Calculated properties

| crystal | case | functional | Si(central)–Br(leaving) bond length [Å] | modulus of the imaginary frequency ω_i [cm^-1] |
|---|---|---|---|---|
| second transition state in the aqueous cleavage of the Si-Br bond of Si(SiH3)3-Br (a cluster model of silicon after a halogen's etch) by water | 6 further explicit waters, in pure water, associative path; at this point: Si-Br breaks and H transfer | B3LYP-D4/C-PCM | 2.979 | 394 |